According to HSE06, Cd substituting for Ag (next to 7 Ag, 2 Au and 2 Ga) in Au3Ag7Ga in P3 (1 in 21) has an energy of substitution of -0.16 eV.

At the r2SCAN level, a Sb substitutional on vanadium (Sb_{V}) in VWMoMn in F-43m (on 1 of 8 sublattice sites) (remark: doubtful: the cells may be in different spin or electronic states, so their differences needn't come from the stated change) shows an energy of substitution of -0.11 eV.

According to PET-OMat-S (machine-learned potential), a Mg substitutional on Mn (Mg_{Mn}) in MnCo2Ge in Fm-3m (on 1 of 8 sublattice sites) has an energy of substitution of 0.40 eV.

According to LDA, a P substitutional on S (P_{S}) (next to 3 Cr and 1 Mg) in Mg2InCr3S8 in R-3m (on 1 of 16 sublattice sites) (remark: not the ground state; doubtful: it includes the strain energy of another functional's geometry) has an energy of substitution of 2.27 eV.

According to r2SCAN, Ga substituting for Pt in L12 Pt3In in Pm-3m (1 in 24) has an energy of substitution of -0.90 eV.

At the HSE06 level, a Ca substitutional on Mg (Ca_{Mg}) in SrMg2H6 in P-31m (on 1 of 6 sublattice sites) shows an energy of substitution of -0.31 eV.

At the r2SCAN+rVV10 level, an Ir substitutional on Rh (Ir_{Rh}) in CrFeRh4Ga2 in P4/mmm (on 1 of 16 sublattice sites) (remark: doubtful: it includes the strain energy of another functional's geometry) shows an energy of substitution of 0.31 eV.

According to r2SCAN, a Pb substitutional on In (Pb_{In}) in InAl5Sb6 in P3m1 (on 1 of 4 sublattice sites) has an energy of substitution of 1.26 eV.